PBE predicts that alpha-Si3N4 in P31c (+4.5% shear strain between [1-100] and [0001]) has a CBM effective mass of 0.63 m_0. As measured, Si3N4 (amorphous) has an electron mass of 0.5 m_e (film, approximate value).
LDA gives ZnCd₂MgSe₄ in R3m (remark: doubtful: the cell isn't fully relaxed) a CBM effective mass of 0.08 m_0.